Calculations on the reaction Rh(acac)3* → Rh(acac)2* + acac* on Rh(111) precovered with 3.2 C2H5 per nm² (1.57 nm² cell, acac: acetylacetonate) with harmonic transition-state theory on optB88-vdW//rev-vdW-DF2 (remark: the same calculation in rev-vdW-DF2 missed its lab check on clean surfaces' barriers; DFT didn't follow the whole path; may be too fast, as any rise to the separated fragments isn't counted) yield a log10 of the forward rate constant in s⁻¹ (200 °C) of -2.3, a log10 of the forward rate constant in s⁻¹ (300 °C) of 0.5 and a log10 of the forward rate constant in s⁻¹ (400 °C) of 2.5.
With harmonic transition-state theory on RPBE//rev-vdW-DF2, we obtain for the reaction Mo(Cp)* → Mo* + (Cp)* on Mo(110) (remark: an adsorbate's ring lies on the surface, and has nearly left its metal) a log10 of the forward rate constant in s⁻¹ (200 °C) of 11.4, a log10 of the forward rate constant in s⁻¹ (300 °C) of 11.6 and a log10 of the forward rate constant in s⁻¹ (400 °C) of 11.8.
With harmonic transition-state theory on optB88-vdW//rev-vdW-DF2, we obtain for the ring-opening step cyclo[C(CH)CCCCH(O)]* -> CHC(C)CH(O)CC* on the Ir(100) surface (remark: the same calculation in rev-vdW-DF2 missed its lab check on barriers) a log10 of the forward rate constant in s⁻¹ (200 °C) of 5.7, a log10 of the forward rate constant in s⁻¹ (300 °C) of 7.1, a log10 of the forward rate constant in s⁻¹ (400 °C) of 8.0 and a log10 of the backward rate constant in s⁻¹ (300 °C) of 4.5.
Calculations on the reaction Ru(C6H6)(tmm)* → Ru(CH2C(CH)CH2)(C6H6)* + H* on Ru(0001) precovered with 3.1 tmm per nm² (1.59 nm² cell, tmm: trimethylenemethane) with harmonic transition-state theory on r2SCAN+rVV10//rev-vdW-DF2 (remark: the same calculation in rev-vdW-DF2 missed its lab check on clean surfaces' barriers; may be too fast, as any rise to the separated fragments isn't counted) yield a log10 of the forward rate constant in s⁻¹ (200 °C) of -8.9, a log10 of the forward rate constant in s⁻¹ (300 °C) of -5.2, a log10 of the forward rate constant in s⁻¹ (400 °C) of -2.6 and a log10 of the reaction probability per collision from the gas (300 °C, if the layer doesn't block it) of -16.9.